* Ga4Ca (space group I4/mmm), structure optimized with r2SCAN: LAK (ρ₀λ)_a, constant mean free path 16.4 ×10⁻¹⁶ Ω m², ρλ along the c axis at constant λ 51.8 ×10⁻¹⁶ Ω m², resistivity scaling figure of merit ρλ (constant-λ approximation, from orientation-averaged σ) 21.2 ×10⁻¹⁶ Ω m²